Simulation summary

- orthorhombic KAlSTe in Pmm2, external pressure of 4.5 GPa: GGA-PBEsol calculated bandgap 0.0 eV
- rhombohedral AlInN2 in R-3m: PET-MAD-S 1.6 (machine-learned potential) average volume per atom 10 Å³ per atom
- Zr3CN2 in C2/m, C2/m order with 56% unlike pairs: r²SCAN average volume per atom 12 Å³ per atom
- antimony(III) telluride (Sb2Te3), two-dimensional crystal, both in-plane lattice constants changed by +3%: GGA-PBEsol average nearest-neighbour interatomic distance 3.041 Å, geometric thickness (center to center of the outermost atoms) 7.122 Å, minimum first-shell coordination distance d_min of Sb 3.011 Å, longest center-to-vertex distance in the Sb coordination polyhedron 3.161 Å
- trigonal Co2Cu in P-3m1, (0001) biaxial strain, ε = +1%: GGA-PBEsol average volume per atom 11 Å³ per atom
- trigonal Nb2TiO6 in P-3m1: DFT-LDA D(E) averaged from about 0.2 eV below to about 0.2 eV above EF 0.713 states/eV per atom, spin polarization near the Fermi level 65.75 %, max. atomic spin moment ms 0.609 Bohr magnetons
- CsRbZrCl6 in F-43m, +1.6% uniaxial strain along [110], other dimensions held: PET-OMAD-S (machine-learned potential) strain energy per atom 0.463 meV atom⁻¹, uniaxial tensile stress (negative in compression) 0.287 GPa
- hexagonal CuIn2SnO6 in P-6m2, lattice fixed to that of CdIn2SnO6: HSE max. atomic spin moment ms 0.836 Bohr magnetons